Calculated properties

| Formula | Symmetry | Theory | Remark | Formation energy [eV per atom] |
|---|---|---|---|---|
| CsNaLi4AsP | Pmm2 | GGA-PBEsol | - | -0.52 |
| PdCuZn | I4mm | GGA-PBEsol | - | -0.28 |
| Cd2HgSSe2 | P1 | r2SCAN+rVV10 | doubtful: it includes the strain energy of another functional's geometry | -0.57 |
| MgSnTe | F-43m | GGA-PBEsol | - | 0.07 |
| Pb3SrO4 | Cmmm | MS0 | - | -1.42 |
| Pb4HgSSe4 | R3m | WC | doubtful: it includes the strain energy of another functional's geometry | -0.26 |
| Hf2Ta2CN3 | P3m1 | r2SCAN+SOC | - | -1.35 |
| Cu2NiSiSe4 | Fmm2 | SevenNet-0 (machine-learned potential) | - | -0.26 |
| Cd5SSe3Te | I4mm | PET-OMAD-S (machine-learned potential) | - | -0.41 |
| CuPt4Al5 | P4/m | HSE | doubtful: it includes the strain energy of another functional's geometry | -0.96 |
| In4AlP2As3 | R3m | r2SCAN+D3(BJ)-ATM | doubtful: it includes the strain energy of another functional's geometry | -0.40 |
| ZnLaSn | P4/nmm | r²SCAN | - | -0.64 |
| Co2Ga2Ge | P-3m1 | SCAN | - | -0.24 |
| Mg2Zn4Se3Te3 | P3m1 | OFR2 | - | -0.75 |
| PbGe2S2Se | Cmc21 | r²SCAN | - | -0.34 |
| Ga2PSb | I-42d | SCAN | doubtful: it includes the strain energy of another functional's geometry | -0.27 |